formula & case & functional & remark & result \\
\hline
gaseous Bi(OtBu)3 & name: tris(tert-butoxo)bismuth & ωB97M-V//ωB97X-D3(BJ) & - & Bi 6p component of the MO hosting the attached electron after geometry relaxation of the anion 74 %; O 2p component of the MO hosting the attached electron after geometry relaxation of the anion 19 %; excess-electron orbital RMS radius (optimised anion) 2.0 angstrom \\
gaseous Bi(SH)2 & name: bis(sulfanyl)bismuth & ωB97M-V//ωB97X-D3(BJ) & - & Bi 6p component of the MO hosting the attached electron after geometry relaxation of the anion 94 %; excess-electron orbital RMS radius (optimised anion) 2.0 angstrom \\
gaseous BiF2 & name: bismuth difluoride & ωB97M-V//ωB97X-D3(BJ) & a ground state's spin is unsure & Bi 6p component of the MO hosting the attached electron after geometry relaxation of the anion 89 %; F 2p component of the MO hosting the attached electron after geometry relaxation of the anion 10 %; excess-electron orbital RMS radius (optimised anion) 1.8 angstrom \\
gaseous Bi(SH)3 & name: tris(sulfanyl)bismuth & ωB97M-V//ωB97X-D3(BJ) & - & Bi 6p component of the MO hosting the attached electron after geometry relaxation of the anion 68 %; S 3p component of the MO hosting the attached electron after geometry relaxation of the anion 28 %; excess-electron orbital RMS radius (optimised anion) 2.2 angstrom \\
gaseous BiMe2 & name: dimethylbismuth & ωB97M-V//ωB97X-D3(BJ) & - & Bi 6p component of the MO hosting the attached electron after geometry relaxation of the anion 95 %; excess-electron orbital RMS radius (optimised anion) 2.1 angstrom \\